{"compound": "trigonal Ti2Hf2O", "space_group": "#164", "method": "HSE06", "theoretical bandgap [eV]": 0.00}
{"compound": "tetragonal Sn2Ru2LaCa", "space_group": "#99", "system": "under biaxial strain of +3% in the (001) plane", "method": "rev-vdW-DF2", "mean density of states in a window of roughly ±0.2 eV centred on EF [states/eV per atom]": 0.625, "total energy per atom referenced to zero strain [meV per atom]": 22.25, "average in-plane stress (σxx + σyy)/2 (tensile > 0) [GPa]": 4.629}
{"compound": "Mg2Al2S3Te2", "space_group": "P-3m1", "system": "-1.6% biaxial strain in the (0001) plane", "method": "MACE-MPA-0+D3(BJ) (machine-learned potential)", "total energy per atom referenced to zero strain [meV per atom]": 4.512, "average in-plane stress (σxx + σyy)/2 (tensile > 0) [GPa]": -1.962}
{"compound": "tetragonal MnPdLaGe2", "space_group": "#119", "method": "r²SCAN", "a [Å]": 4.283, "lattice parameter c [Å]": 10.66, "crystal density [g/cm3]": 7.565, "average nearest-neighbor distance [Å]": 2.695, "shortest center-to-vertex distance in the Mn coordination polyhedron [Å]": 2.557, "distance from Mn to its farthest first-shell neighbor [Å]": 2.557}
{"compound": "orthorhombic AuLuOS", "space_group": "#67", "method": "MACE-MPA-0+D3(BJ) (machine-learned potential)", "bulk modulus [GPa]": 96}
{"compound": "orthorhombic SnMgPSb", "space_group": "#24", "method": "PET-OMAD-S (machine-learned potential)", "cell volume per atom [Å3/atom]": 29.0}
{"compound": "tetragonal Ru3WTi4", "space_group": "#123", "system": "same cell size and shape as Ti4WCo3", "method": "PBEsol", "lowest zone-centre optic mode frequency (negative when imaginary) [cm^-1]": 84.08}
{"compound": "trigonal Tl2Se", "space_group": "#164", "system": "same cell size and shape as In2Se", "method": "HSE03", "remark": "without LO-TO splitting", "maximum zone-center phonon frequency (no LO-TO splitting) [cm^-1]": 116}
{"compound": "monoclinic Be2Rb2Br5Cl", "space_group": "#8", "method": "r²SCAN", "crystal density [g/cm3]": 3.322, "average nearest-neighbor distance [Å]": 2.409, "a [Å]": 14.03, "b-axis lattice constant [Å]": 7.379, "lattice parameter c [Å]": 6.025, "cell angle beta (conventional cell) [degrees]": 91.08}
{"compound": "monoclinic Al2NaS3I", "space_group": "#8", "system": "under biaxial strain of -0.75% in the (001) plane", "method": "PBEsol+D3(BJ)", "theoretical bandgap [eV]": 2.31}
{"compound": "La3ZnCdSn2", "space_group": "Imm2", "method": "HSE06", "remark": "doubtful: the cell and its end members may not have kept one structure", "enthalpy of mixing ΔH_mix from the Immm end members La3Zn2Sn2 and La3Cd2Sn2 [meV per atom]": 1.679}
{"compound": "rhombohedral B4N2PAs", "space_group": "#160", "method": "SevenNet-l3i5 (machine-learned potential)", "remark": "doubtful: it relaxed to a cell whose proportions differ from the given one's by over 8%", "elastic stiffness coefficient c44 [GPa]": 136.4, "polycrystalline Poisson's ratio ν (Hill average)": 0.289, "estimated Vickers hardness (empirical correlation) [GPa]": 14.63, "polycrystalline longitudinal elastic wave velocity vl [km/s]": 8.772, "polycrystalline transverse sound velocity [km/s]": 4.775, "elastic-constant Debye temperature TD [K]": 772.5}
{"compound": "Na2LaYTe4", "space_group": "P2/m", "method": "r²SCAN", "E_f [eV atom⁻¹]": -1.63}
{"compound": "tetragonal Zn2SnPbTe4", "space_group": "#82", "method": "PET-OMAD-S (machine-learned potential)", "remark": "without LO-TO splitting", "maximum zone-center phonon frequency (no LO-TO splitting) [cm^-1]": 178}
{"compound": "tetragonal Al5CuY", "space_group": "#123", "method": "MACE-MPA-0 (machine-learned potential)", "remark": "without LO-TO splitting", "maximum zone-center phonon frequency (no LO-TO splitting) [cm^-1]": 318}
{"compound": "monoclinic Bi10SrBa", "space_group": "#12", "method": "vdW-DF3-opt2", "E_f [eV atom⁻¹]": -0.30}